Si(111):H with a single H on every topmost Si atom, surface Si atom (bonded to H and 3 Si; 0.9 Å below the adsorbate-free surface's top heavy atom) beside reacted F2 (split into 2 × F (on Si)), θ = 0.87 nm⁻² by HSE06 ΔSCF on r2SCAN+rVV10 geometries (remark: other products may be lower) => Si 2p3/2 core-level binding energy (CLBE, from the surface's pre-adsorption vacuum level, aligned to one measured peak) 104.13 eV, Si 2p3/2 relative binding energy (substrate line set to zero) 0.07 eV
(101) face of alpha-cristobalite (SiO2) bearing 4.9 NH2 groups per square nanometer, surface Si atom (bonded to 3 O and N; 1.5 Å below the surface's top heavy atom; one of 4 alike) by r2SCAN ΔSCF on r2SCAN+rVV10 geometries (remark: its lab check passed, but had no case like this; one of several forms of this termination; the surface is metastable, as it has a lower form) => Si 2p3/2 core-electron binding energy (CEBE) relative to vacuum after calibration to a single measured line 106.83 eV, Si 2p3/2 relative binding energy (substrate line set to zero) -0.19 eV, initial-state Si 2p3/2 chemical shift referenced to the substrate signal -0.22 eV, core-hole screening contribution to the Si 2p3/2 BE shift relative to the substrate signal 0.03 eV